Calculated properties

With rev-vdW-DF2, we obtain for Ir(C$_{2}$H$_{4}$)$_{2}$* on Si-terminated IrSi(011) (setting with b < a < c) a net Bader charge of the adsorbate of -0.40 e, a work-function difference between the surface with and without the adsorbate, one adsorbate per 1.57 nm² of -0.36 eV and a highest harmonic vibrational frequency of the adsorbate of 3113 1/cm.
With rev-vdW-DF2, we obtain for CH2OH adsorbed on Si-terminated C49-TiSi2(021) (axes a < c < b) a net Bader charge of the adsorbate of -0.67 e, a work-function difference between the surface with and without the adsorbate, one adsorbate per 1.36 nm² of -0.34 eV and a highest harmonic vibrational frequency of the adsorbate of 3460 1/cm.